Calculated properties

## amorphous Al0.9Si0.1O1.33N0.15 on GaN
r2SCAN with hybrid band edges results
remark: a learned potential made the glass
hole barrier: 0.878 eV

## CaTi on top of amorphous ZrO₂
DFT (r2SCAN) results
remark: a learned potential made the glass
work function of the parted electrode: 3.008 eV
unrelaxed work of separation: 3.898 J/m²

## GaAs–amorphous La₀.₆Al₀.₄O₁.₅ interface
dielectric-dependent PBE0 results
remark: a learned potential made the glass; this method failed its lab check
calculated insulator gap: 5.967 eV

## Ir₂P (111)/HfSiO₄ (100) interface
r2SCAN+rVV10 results
remark: this method failed a lab check: work of separation
work of separation: 1.12 J/m²

## crystalline MoWC₂ on top of amorphous HfO₂, with 2 O/nm² at the interface
r2SCAN with HSE06 band edges results
remark: a learned potential made the glass; doubtful
hole barrier: 3.147 eV

## Nb₃Sb/4H-SiC (0001) metal-semiconductor junction
r2SCAN with HSE06 band edges results
remark: this method failed its lab check
electron barrier: 0.92 eV
hole barrier: 2.21 eV

## Fe(110) on TiSi2(111) (C49 structure)
r2SCAN+rVV10 results
remark: this method failed its lab check
work of separation: 3.80 J/m²
work of adhesion (at most twice the metal's surface energy): 3.80 J/m²
contact angle: 70 degrees

## hexagonal ZnS (10-10) [4H polytype] on a cubic GeTe (111) substrate
r2SCAN+rVV10 with HSE06 band edges results
valence offset (film less substrate): -1.70 eV
conduction offset (film less substrate): 1.46 eV

## P-6m2 LiPd(10-10) on P41212 SiO2(100)
r2SCAN+rVV10 with HSE06 band edges results
remark: this method failed a lab check: a barrier's change between two metals on one substrate
electron barrier: 3.02 eV
hole barrier: 4.53 eV

## TiO₂ [P4₂/mnm]
DFT (r2SCAN) results
remark: a coarse k-mesh leaves it low
electronic permittivity: 7.0
measured: electronic permittivity 7.3 (rutile, square of refractive index)

## ZrB₁₂ (100)/LaSn₃ (100) interface
r2SCAN+rVV10 results
work of separation: 2.08 J/m²
shortest distance across: 2.34 Å
contact potential: 1.66 eV

## baddeleyite-structured ZrO₂ (001) with a TiN (001) overlayer
r2SCAN+rVV10 with HSE06 band edges results
electron barrier: 0.77 eV
measured: TiN on ZrO2: Schottky barrier for electrons 2 eV (film, in ZrO2/SrO/ZrO2 capacitor stack, approximate, internal photoemission)

## LaB₆ (111)/InGa₃N₄ (010) [wurtzite (11-20)] interface
r2SCAN+rVV10 results
shortest distance across: 1.54 Å
interface dipole: -0.16 eV

## InGaAs₂ (100) [zincblende (110)]/InGaP₂ (100) [zincblende (110)] interface
r2SCAN+rVV10 results
work of separation: 1.76 J/m²
shortest distance across: 2.36 Å
interface dipole: -0.10 eV

## VSb₂/4H-SiC (0001) metal-semiconductor junction
DFT (r2SCAN) results
interface energy: 1.51 J/m²

## YF₃ (010)/AcCl₃ (11-20) interface
r2SCAN+rVV10 results
work of separation: 0.35 J/m²
shortest distance across: 2.46 Å
interface dipole: -0.54 eV